Relaxed structures from a DFT study of the etch step (*N)2(*NH)SiF + HF(g) + H2O(g) → (*N)2SiF2···*NH2 + H2O(g) (HF adding across the Si-N back bond (to *NH), with H2O as the proton's relay; biaxially strained by +4%) on β-Si3N4(0001) with 6.0 NH2 and 6.0 NH per nm²

They can include metastable forms, forms that only their symmetry keeps from distorting, and reference structures, such as a clean host or a free molecule. Many lattices were held, and may come from another functional. Learned potentials proposed many of the starting structures, and made any amorphous part.

A slab (1 F, 43 H, 68 N and 45 Si atoms), relaxed in r2SCAN+rVV10 with the first 60 atoms held:
157
Lattice="13.6845 0 0 -6.8422 11.8511 0 0 0 25" pbc="T T F"
H 11.343 1.016 6
H 7.133 1.415 6
H 2.05 1.52 6
H 4.501 4.966 6
H 0.291 5.365 6
H 8.892 5.47 6
H -2.341 8.916 6
H 7.133 9.316 6
H 2.05 9.421 6
H 4.728 1.94 6.36
H -0.684 2.836 6.36
H 9.639 3.125 6.359
H -2.114 5.891 6.36
H 6.159 6.786 6.36
H 2.797 7.075 6.359
H 4.728 9.841 6.36
H -0.684 10.736 6.36
H -4.045 11.026 6.359
N 9.123 0 7.197
Si 10.906 0.221 7.197
Si 8.04 1.434 7.197
Si 1.581 2.296 7.197
N -0.212 2.488 7.197
N 4.794 2.523 7.197
N 9.102 2.89 7.197
N 2.281 3.95 7.197
Si 4.064 4.171 7.197
Si 1.198 5.384 7.197
Si 8.423 6.246 7.197
N 6.631 6.438 7.197
N -2.049 6.474 7.197
N 2.26 6.84 7.197
N -4.561 7.901 7.197
Si -2.779 8.122 7.197
Si 8.04 9.334 7.197
Si 1.581 10.196 7.197
N -0.211 10.389 7.197
N 4.794 10.424 7.197
N -4.582 10.79 7.197
N 4.561 0 8.649
N 11.424 1.061 8.649
N 2.049 1.427 8.649
N 7.054 1.462 8.649
Si 5.262 1.655 8.649
Si -1.198 2.517 8.649
Si 9.621 3.729 8.649
N -2.281 3.95 8.649
N 4.582 5.011 8.649
N 0.212 5.413 8.649
N 8.891 5.378 8.649
Si -1.581 5.605 8.649
Si 5.645 6.467 8.649
Si 2.779 7.68 8.649
N 4.561 7.901 8.649
N -2.26 8.961 8.649
N 2.049 9.328 8.649
N 7.054 9.363 8.649
Si 5.262 9.555 8.649
Si -1.198 10.418 8.649
Si -4.064 11.63 8.649
N 9.123 0 10.108
Si 10.904 0.191 10.078
Si 8.067 1.446 10.077
Si 1.56 2.319 10.066
N -0.22 2.486 10.08
N 4.799 2.515 10.079
N 9.109 2.899 10.078
N 2.28 3.955 10.103
Si 4.061 4.144 10.076
Si 1.223 5.4 10.076
Si 8.4 6.262 10.078
N 6.62 6.435 10.078
N -2.043 6.464 10.077
N 2.264 6.851 10.078
N -4.561 7.899 10.107
Si -2.781 8.093 10.079
Si 8.065 9.343 10.077
Si 1.556 10.213 10.077
N -0.223 10.389 10.078
N 4.8 10.415 10.077
N -4.58 10.8 10.078
N 11.432 1.051 11.514
N 2.055 1.439 11.499
N 7.057 1.471 11.512
Si 5.286 1.627 11.524
Si -1.229 2.501 11.529
Si 9.632 3.762 11.527
N 4.587 5.004 11.512
N 0.214 5.421 11.51
N 8.884 5.375 11.512
Si -1.558 5.583 11.527
Si 5.613 6.459 11.527
Si 2.786 7.714 11.526
N -2.256 8.955 11.512
N 2.039 9.326 11.511
N 7.055 9.361 11.508
Si 5.288 9.529 11.525
Si -1.234 10.407 11.528
Si -4.06 11.661 11.527
N 4.559 0.002 11.628
N -2.275 3.947 11.63
N 4.56 7.899 11.625
N -4.6 10.71 12.848
Si 10.864 0.202 12.934
Si 8.079 1.403 12.93
Si 1.585 2.364 12.885
N -0.129 2.53 12.873
N 4.702 2.564 12.857
N 9.117 2.793 12.859
Si 4.017 4.161 12.932
Si 1.228 5.359 12.93
Si 8.434 6.294 12.932
N -2.141 6.515 12.856
N 6.708 6.494 12.862
N 2.269 6.746 12.859
Si -2.826 8.114 12.937
Si 8.072 9.31 12.933
Si 1.589 10.241 12.932
N -0.135 10.445 12.858
N 4.706 10.46 12.858
N 2.278 3.953 13.056
N -4.565 7.904 13.07
N 2.28 11.85 13.072
H 4.401 1.966 13.622
H 9.864 2.716 13.553
H -0.431 3.227 13.559
H -2.575 5.907 13.555
H 3.012 6.676 13.558
H 6.404 7.187 13.551
H 4.281 9.85 13.559
H -0.453 11.113 13.563
H -3.981 10.786 13.652
F 2.059 1.55 14.188
N 11.314 1.113 14.329
N 7.065 1.353 14.33
N 4.466 5.066 14.326
N 0.21 5.279 14.318
N 9 5.439 14.321
N -2.356 9.009 14.332
N 7.052 9.239 14.324
N 2.151 9.388 14.323
H 12.297 1.344 14.418
H 6.421 2.128 14.434
H 8.733 4.463 14.383
H 5.442 5.332 14.396
H -0.495 6.003 14.404
H 1.872 8.416 14.392
H -1.372 9.24 14.405
H 6.37 9.986 14.398
H 10.945 0.778 15.21
H 7.54 1.17 15.204
H 4.104 4.748 15.215
H 0.66 5.092 15.203
H 8.887 5.905 15.212
H -2.722 8.688 15.218
H 7.527 9.108 15.208
H 2.046 9.86 15.211
